Calculated properties

* CdCuAgGeSe4 (space group I-4, #82): DFT-r2SCAN lattice thermal conductivity κa at 300 K from r2SCAN BTE calculations 1.35 W/m·K, phonon thermal conductivity along b at 300 K from r²SCAN Boltzmann transport calculations 1.35 W/m·K, κL along c at 300 K (r2SCAN-BTE) 1.17 W/m·K, κ-weighted median phonon MFP (r2SCAN, BTE, 300 K) 46.9 nm, average lattice thermal conductivity κL at 300 K without isotope scattering (Boltzmann transport equation, r2SCAN) 1.30 W/m·K, four-phonon scattering fraction for heat-carrying modes at 300 K from the Boltzmann transport equation with r2SCAN 25.3 %
* CdPdLa (space group P-62m, #189): DFT-r2SCAN width of the spectral range with hyperbolic behavior 0.00 eV, chroma √(a*² + b*²) 14, L* 78, color coordinate a* 3, b* 14, minimum plasma frequency over polarization directions 2.94 eV
* Nd3Te4 (space group I4/mmm, #139): r²SCAN, quasi-harmonic to first order mean linear thermal expansion coefficient at 300 K from r2SCAN 10.5 ×10⁻⁶ K⁻¹, mean linear CTE (300–1000 K, r2SCAN) 10.8 ×10⁻⁶ K⁻¹, average Grüneisen parameter at 300 K (r2SCAN) 1.318, isochoric temperature derivative of pressure at 300 K from r2SCAN 1.49 MPa/K
* Zn2CdMgS4 (space group Pc, #7): DFT-r2SCAN bulk modulus B 68 GPa
* Ti5Si2C3 (space group R-3m, #166): DFT-r2SCAN magnetic moment per atom 0.0 μB/atom
* MnRa2S3 (space group Pnma, #62): r²SCAN+rVV10 κ-weighted median phonon MFP (r2SCAN, BTE, 300 K) 55.4 nm, four-phonon scattering fraction for heat-carrying modes at 300 K from the Boltzmann transport equation with r2SCAN 5.5 %
* SnGa4Sb2Se (space group I-4, #82), (102) slab: r²SCAN+rVV10 surface energy per unit area 0.6 J/m^2
* ScBiO4 (space group I41md, #109): DFT-HSE06 calculated band gap 1.5 eV
* CdGeAsP (space group I212121, #24): DFT-HSE06 calculated band gap 1.1 eV
* zinc-blende BP (space group F-43m): G0W0@r²SCAN minimum vertical band gap from one-shot GW with spin-orbit coupling 4.52 eV, calculated ΔEg (direct minus fundamental, SOC-corrected G0W0) 2.37 eV
* CaGa5O8 (space group F-43m): DFT-r2SCAN ΔEf -2.1 eV/atom
* Co8MnY3 (space group R-3m, #166): DFT-r2SCAN D_calc 7.38 g/cm^3, signed distance to the hull of all other phases (positive above) 53 meV atom⁻¹, E_coh 4.55 eV/atom, density of states at the Fermi level 0.83 per eV per atom
* Zn2MoHf3 (space group Cmmm, #65): DFT-r2SCAN G-modulus 52 GPa, tensile modulus 137 GPa
* GaMgAgTe3 (space group Cm, #8): Boltzmann equation in r²SCAN relative coherence contribution to the lattice thermal conductivity at 300 K (BTE, r2SCAN) 3.00 %, ratio of largest to smallest principal lattice thermal conductivity at 300 K from the phonon Boltzmann equation at the r²SCAN level 1.43, minimum principal component of κph(300 K) from the BTE at the r²SCAN level 1.93 W/m·K, mean phonon Γ/ω (r2SCAN, 300 K) 2.4 %, orientationally averaged κ_lat at 300 K from r2SCAN 2.22 W/m·K
* 1T-platinum ditelluride: r²SCAN+D4, with independent particles film k at 365 nm 2.61, n_film(365 nm) 1.50
* CdCuAgSiSe4 (space group I-4, #82), temperature: 300: Boltzmann equation in PBEsol directionally averaged lattice thermal conductivity κl at 300 K from the phonon BTE with PBEsol force constants 1.31 W/m·K, phonon thermal conductivity κph in the direction where it is lowest, from the Boltzmann equation with the PBEsol functional at 300 K 1.16 W/m·K, PBEsol-BTE phonon thermal conductivity anisotropy factor (maximum/minimum) at T = 300 K 1.19, average fractional linewidth Γ/ω at T = 300 K from the phonon BTE with PBEsol force constants 3.86 %, interband tunnelling share of κ_lat at 300 K (Boltzmann equation, PBEsol functional) 7.79 %